- triclinic C20H20F4N8O10 (P-1): hybrid DFT (HSE06) theoretical bandgap 4.30 eV
- CoPdAl2 (P4/mmm): DFT (r2SCAN) minimum cobalt–aluminum bond distance d_min 2.48 angstrom, minimum palladium–aluminum bond distance d_min 2.64 angstrom
- Ba4Cu6F19 (I23): DFT (r2SCAN) volume magnetization μ_0M 0.14 T, Fermi-level spin polarization -100 %
- monoclinic Ni2IrSe6 (C2/m): r²SCAN+rVV10 ε_2 at 0.5 eV excluding the intraband (Drude) term 47, ε_2 at 0.75 eV excluding the intraband (Drude) term 46, ε_2 at 1 eV excluding the intraband (Drude) term 41, ε_2 at 1.25 eV excluding the intraband (Drude) term 34, ε_2 at 1.5 eV excluding the intraband (Drude) term 27, ε_2 at 2 eV excluding the intraband (Drude) term 18
- tetragonal La2MgIr3Ge4 (P-4m2): DFT (r2SCAN) number of 4s electrons per germanium atom in filled states 1.4, DOS-weighted average of E − E_F over occupied Ge 4s states -9.09 eV, number of 4p electrons per germanium atom in filled states 2.9, DOS-weighted average of E − E_F over occupied Ge 4p states -3.39 eV
- tetragonal MgNi2Ga (P4/mmm): DFT (r2SCAN) ε_2 at 0.5 eV excluding the intraband (Drude) term 20, ε_2 at 0.75 eV excluding the intraband (Drude) term 7.6, ε_2 at 1 eV excluding the intraband (Drude) term 8.8, ε_2 at 1.25 eV excluding the intraband (Drude) term 10, ε_2 at 1.5 eV excluding the intraband (Drude) term 11, ε_2 at 2 eV excluding the intraband (Drude) term 10
- orthorhombic Mg8B5N10I (Imma): DFT (r2SCAN) V_zz(I) 21.8 ×10²¹ V/m², electric field gradient asymmetry η at the iodine nucleus 0.35, I NQCC (absolute value) 363 MHz, maximum iodine nuclear quadrupole resonance (NQR) frequency 106 MHz
- cubic Rb2KMnH6 (Fm-3m): DFT (r2SCAN) effective valence band density of states (300 K) 1.5e+21 per cm³, splitting between the highest spin-up and highest spin-down valence states 1.40 eV
- triclinic Y3Os2O10 (P-1): hybrid DFT (HSE06) largest absolute integrated magnetization in any Os atomic sphere 0.22 μB, largest absolute integrated magnetization in any O atomic sphere 0.10 μB
- rhombohedral La2Rh6SnB (R-3m): DFT (r2SCAN) unscreened free-carrier plasma energy ħω_p 3.16 eV, lowest principal unscreened plasma frequency 2.60 eV, ħω of the lowest plasmon 12.14 eV, quasi-static Q_LSPR (−ε_1/ε_2) at 633 nm 0.38, absorptance averaged over the solar spectrum in the opaque limit 40 %, T_vis of a 10 nm film 27 %
- tetragonal Fe8Sn (I4/mmm): DFT (r2SCAN) theoretical energy gap including spin-orbit interaction 0.00 eV
- orthorhombic MgRhSi2 (Cmcm): DFT (r2SCAN) Rh 4d partial density of states at the Fermi level per eV per Rh atom 0.28, Si 3p partial density of states at the Fermi level per eV per Si atom 0.29